Calculated properties

At the transition-state theory on r2SCAN+rVV10 level, the reaction Si-O + HCl → Si-Cl + H-O of one molecule with one Si-O bond in B/P co-doped amorphous silica (3 B and 2 P per 14 Si, Si28B6P4O75 supercell) (attack at the Si of one SiO4 unit, 1.61 Å bond taken as typical, leaving O shared by 2 Si with a bridging angle of 150°) (remark: not checked against measurements; the glass is a bond-switching model; no tunnelling or back reaction) shows a pre-exponential factor including the ZPE term at 25 °C (log10 of the value in s⁻¹) of 10.8, an intrinsic rate constant at 400 °C with the molecule in place at the bond (log10 of the value in s⁻¹) of -3.5, a log10 per-bond rate (s⁻¹, equilibrated with 1 bar of gas, 400 °C) of -7.5, a pre-exponential factor including the ZPE term at 400 °C (log10 of the value in s⁻¹) of 11.1, an intrinsic rate constant at 900 °C with the molecule in place at the bond (log10 of the value in s⁻¹) of 2.8 and a log10 per-bond rate (s⁻¹, equilibrated with 1 bar of gas, 900 °C) of -2.2. At the transition-state theory on r2SCAN+rVV10 level, the reaction Si-Si + HBr → Si-Br + H-Si of one molecule with one Si-Si bond in amorphous Si40O70 cell representing SiOₓ at x = 1.75 (at one 2.32 Å Si–Si bond selected for a low-lying TS, attacked centre linked to 3 O and 1 Si, leaving centre to 3 O and 1 Si with its back bonds at 104°, 114° and 115° to that bond) (remark: not checked against measurements; the glass is a bond-switching model; other bonds change too; no tunnelling or back reaction) shows a pre-exponential factor including the ZPE term at 25 °C (log10 of the value in s⁻¹) of 12.3, an intrinsic rate constant at 400 °C with the molecule in place at the bond (log10 of the value in s⁻¹) of 3.3, a log10 per-bond rate (s⁻¹, equilibrated with 1 bar of gas, 400 °C) of -0.5, a pre-exponential factor including the ZPE term at 400 °C (log10 of the value in s⁻¹) of 12.1, an intrinsic rate constant at 900 °C with the molecule in place at the bond (log10 of the value in s⁻¹) of 6.9 and a log10 per-bond rate (s⁻¹, equilibrated with 1 bar of gas, 900 °C) of 2.2. At the transition-state theory on r2SCAN+rVV10 level, the reaction Ge-Se + HCl → Ge-Cl + H-Se of one molecule with one Ge-Se bond in a-GeSe (one typical site, bond length 2.4 Å, attacked Ge bound to 2 Se and 2 Ge, leaving Se bound to 2 Ge with a bond angle of 96°) (remark: not checked against measurements; a learned potential made the glass; other bonds change too; the highest of 2 saddles; rough, as the saddle's unstable mode wasn't resolved; the attacked bond doesn't fully break; no tunnelling or back reaction) shows a pre-exponential factor including the ZPE term at 25 °C (log10 of the value in s⁻¹) of 12.5, an intrinsic rate constant at 400 °C with the molecule in place at the bond (log10 of the value in s⁻¹) of 4.1, a log10 per-bond rate (s⁻¹, equilibrated with 1 bar of gas, 400 °C) of -3.9, a pre-exponential factor including the ZPE term at 400 °C (log10 of the value in s⁻¹) of 12.8, an intrinsic rate constant at 900 °C with the molecule in place at the bond (log10 of the value in s⁻¹) of 7.9 and a log10 per-bond rate (s⁻¹, equilibrated with 1 bar of gas, 900 °C) of 0.2. According to transition-state theory on r2SCAN+rVV10, the reaction Si-CH3 + H2S → Si-SH + CH4 of one molecule with one Si-CH3 bond in hydrogenated amorphous silicon-carbon alloy (a-SiC:H) with 42 at.% H (model composition Si40C44H60) (at a representative 1.86 Å Si–C bond, with the attacked Si coordinated by 4 C, and the leaving C by 3 H and 1 Si at 107°, 113° and 114° to that bond) (remark: not checked against measurements; the glass is a bond-switching model; the highest of 2 saddles; no tunnelling or back reaction) has a pre-exponential factor including the ZPE term at 900 °C (log10 of the value in s⁻¹) of 12.4. At the transition-state theory on r2SCAN+rVV10 level, the reaction B-O + HCl → B-Cl + H-O of one molecule with one B-O bond in borosilicate glass with four B to 15 Si (modelled as Si30B8O72) (at one 1.37 Å bond picked for a low product, with the attacked B bonded to 3 O, and the leaving O to 2 B at an angle of 130° to the bond) (remark: not checked against measurements; the glass is a bond-switching model; no tunnelling or back reaction) shows a pre-exponential factor including the ZPE term at 900 °C (log10 of the value in s⁻¹) of 11.6.